[optB86b-vdW] 4-layer stack of BN in Ab Ca Ac Ca stacking, registry given bottom first, anions in caps (remark: not checked against measurements; this method probably binds layers somewhat too strongly): binding energy per interface between layers = 25.24 meV/Å²
[r2SCAN+rVV10] ZrSSe/SnSe2 van der Waals bilayer sliding from AbC AcB to AbC BaC stacking, upper ZrSSe layer with S facing SnSe2, Se facing vacuum and Zr in between, atomic planes listed from the bottom, A/B/C for anions, layers strained to share one in-plane unit cell (remark: not checked against measurements): interlayer binding energy density in AbC BaC stacking = 16.31 meV/Å², sliding barrier out of AbC BaC stacking = 19.63 meV per unit cell, E_b per area for sliding from AbC BaC stacking order = 1.593 meV/Å², sliding barrier out of AbC AcB stacking = 8.30 meV per unit cell, peak sliding shear stress from the AbC BaC stacking configuration = 335 MPa
[optB86b-vdW] 5-layer WSe2 polytype stacked AbA CaC BcB CbC BcB (anion sites in capitals, lettered from the bottom), registry given bottom first, anions in caps (remark: not checked against measurements; sensitive to the choice of valence shells): binding energy per interface between layers = 25.13 meV/Å²
[r2SCAN+rVV10] ZrSSe/ZrSe2 heterobilayer (ZrSSe on top, ordered S-Zr-Se from the bottom) under interlayer sliding from AbC AbC to AbC BcA stacking, atomic planes listed from the bottom, A/B/C for anions, layers strained to share one in-plane unit cell (remark: not checked against measurements): E_b (AbC AbC) = 17.23 meV/Å², sliding activation energy out of AbC AbC stacking = 27.93 meV per unit cell, ΔE_b/A for sliding out of AbC AbC stacking = 2.280 meV/Å², sliding barrier out of AbC BcA stacking = 3.98 meV per unit cell, ideal interlayer shear strength for sliding from AbC AbC stacking = 424 MPa